DFT results

We ran B3LYP-D4/C-PCM with 12 explicit outer waters on the neutral complex [Pd(C₂H₃O₂)(OH)(H₂O)₂] in water (square planar, singlet, ligand bound by 1 carboxyl O; ligand, in any protonation state: acetate) and found that its mean bond length from Pd to the ligand's carboxyl O is 2.027 Å, its mean bond length from Pd to hydroxide is 1.987 Å, its mean bond length from Pd to water is 2.065 Å, its number of hydrogen bonds donated to the outer waters is 3 and its number of hydrogen bonds accepted from the outer waters is 4.